- bcc lanthanum: r2SCAN DOS near E_F (about ±0.2 eV) 2.737 states/eV per atom, mean carrier speed at the Fermi energy 2.922 10⁵ m/s, energy relative to hcp 90.28 meV per atom
- cubic ordered Zr0.5Ti0.5 (Pm-3m, #221), under 15 GPa pressure: rSCAN cell volume per atom 17.5 Å³/atom
- trigonal ordered In0.5Ga0.5N (P3m1, #156): PET-MAD-S 1.6 (machine-learned potential) (remark: without LO-TO splitting) highest optical phonon frequency at Γ 659 cm⁻¹
- orthorhombic ScGaTa2O8 (Imm2, #44), under 7.5 GPa pressure: PBE cell volume per atom 11.3 Å³/atom
- tetragonal Sr2TiN2Cl2 (I4/mmm, #139): SevenNet-0 (machine-learned potential) softest optical mode frequency at q = 0 (negative if unstable) -384.6 cm⁻¹
- trigonal In2GaAlSb4 (P3m1, #156), -1.2% biaxial strain parallel to (0001): PET-MAD-S 1.6 (machine-learned potential) softest optical mode frequency at q = 0 (negative if unstable) 29.97 cm⁻¹
- tetragonal Ca6SnGeO2 (P4/mmm, #123), +1.2% biaxial strain parallel to (001): LDA calculated band gap E_g 0.00 eV
- Ga2AlAs3 (P3m1): PBEsol cell volume per atom 23.0 Å³/atom